crystal & system & method & remark & core-level Ti 2p3/2 binding-energy shift (relative to the substrate's own line) [eV] & initial-state part of the Ti 2p3/2 shift (relative to the substrate's own line) [eV] & final-state (screening) part of the Ti 2p3/2 shift (relative to the substrate's own line) [eV] \\
\hline
TiN(100) (clean surface) & surface Ti atom (bonded to 5 N, and to C of the adsorbate; level with the adsorbate-free surface's top heavy atom) beside intact adsorbed acetylacetone (enol), surface coverage 0.86 nm⁻² & r²SCAN ΔSCF on r²SCAN+rVV10 geometries & its lab check passed, but had no case like this & 0.23 & 0.18 & 0.05 \\
pristine (001) facet of C54-type TiSi2 & surface Ti atom (bonded to 7 Si, and to F of the adsorbate; 0.1 Å above the adsorbate-free surface's top heavy atom; one of 3 alike) beside reacted WF6 (split into F4W (on Si and Ti), F (on Si and Ti) and F (on Ti)), surface coverage 0.64 nm⁻² & r²SCAN ΔSCF on r²SCAN+rVV10 geometries & its lab check passed, but had no case like this; the thin slab distorts; the surface is metastable, as it has a lower form; other products may be lower & 0.97 & 1.15 & -0.18 \\